{"formula": "Pt2TiAl", "sg": "I4/mmm, no. 139", "xc": "r2SCAN meta-GGA", "reflectivity for light of wavelength 450 nm [%]": 48, "reflectivity for light of wavelength 550 nm [%]": 46, "reflectivity for light of wavelength 633 nm [%]": 49, "reflectivity for light of wavelength 650 nm [%]": 50}
{"formula": "Dy2Zn17", "sg": "R-3m", "xc": "r2SCAN meta-GGA", "reflectivity for light of wavelength 450 nm [%]": 66, "reflectivity for light of wavelength 550 nm [%]": 58, "reflectivity for light of wavelength 633 nm [%]": 59, "reflectivity for light of wavelength 650 nm [%]": 60}
{"formula": "Nb2Ga3", "sg": "P4/m, no. 83", "xc": "r2SCAN meta-GGA", "reflectivity for light of wavelength 450 nm [%]": 46, "reflectivity for light of wavelength 550 nm [%]": 50, "reflectivity for light of wavelength 633 nm [%]": 53, "reflectivity for light of wavelength 650 nm [%]": 53}
{"formula": "LaCuZn2", "sg": "F-43m, no. 216", "xc": "r2SCAN meta-GGA", "reflectivity for light of wavelength 450 nm [%]": 51, "reflectivity for light of wavelength 550 nm [%]": 62, "reflectivity for light of wavelength 633 nm [%]": 69, "reflectivity for light of wavelength 650 nm [%]": 70}
{"formula": "Pd8In2Al", "sg": "Immm, no. 71", "xc": "r2SCAN meta-GGA", "reflectivity for light of wavelength 450 nm [%]": 54, "reflectivity for light of wavelength 550 nm [%]": 60, "reflectivity for light of wavelength 633 nm [%]": 64, "reflectivity for light of wavelength 650 nm [%]": 65}
{"formula": "Y2PdGa6", "sg": "P-3m1, no. 164", "xc": "r2SCAN meta-GGA", "reflectivity for light of wavelength 450 nm [%]": 60, "reflectivity for light of wavelength 550 nm [%]": 58, "reflectivity for light of wavelength 633 nm [%]": 61, "reflectivity for light of wavelength 650 nm [%]": 61}
{"formula": "Ti4Nb3In", "sg": "P4/mmm, no. 123", "xc": "r2SCAN meta-GGA", "reflectivity for light of wavelength 450 nm [%]": 48, "reflectivity for light of wavelength 550 nm [%]": 56, "reflectivity for light of wavelength 633 nm [%]": 60, "reflectivity for light of wavelength 650 nm [%]": 61}
{"formula": "Ba2In6Ge3", "sg": "P-62m, no. 189", "xc": "r2SCAN meta-GGA", "reflectivity for light of wavelength 450 nm [%]": 63, "reflectivity for light of wavelength 550 nm [%]": 59, "reflectivity for light of wavelength 633 nm [%]": 63, "reflectivity for light of wavelength 650 nm [%]": 63}
{"formula": "La2NiPdSb2", "sg": "P-6m2, no. 187", "xc": "r2SCAN meta-GGA", "reflectivity for light of wavelength 450 nm [%]": 41, "reflectivity for light of wavelength 550 nm [%]": 41, "reflectivity for light of wavelength 633 nm [%]": 48, "reflectivity for light of wavelength 650 nm [%]": 49}
{"formula": "CoTe2I", "sg": "P-1", "xc": "r²SCAN+rVV10", "reflectivity for light of wavelength 450 nm [%]": 43, "reflectivity for light of wavelength 550 nm [%]": 48, "reflectivity for light of wavelength 633 nm [%]": 48, "reflectivity for light of wavelength 650 nm [%]": 48}
{"formula": "BaCuSb3", "sg": "Cmcm, no. 63", "xc": "r²SCAN+rVV10", "reflectivity for light of wavelength 450 nm [%]": 52, "reflectivity for light of wavelength 550 nm [%]": 55, "reflectivity for light of wavelength 633 nm [%]": 57, "reflectivity for light of wavelength 650 nm [%]": 57}
{"formula": "Ta4VSi3", "sg": "I4/mcm, no. 140", "xc": "r2SCAN meta-GGA", "reflectivity for light of wavelength 450 nm [%]": 53, "reflectivity for light of wavelength 550 nm [%]": 54, "reflectivity for light of wavelength 633 nm [%]": 57, "reflectivity for light of wavelength 650 nm [%]": 57}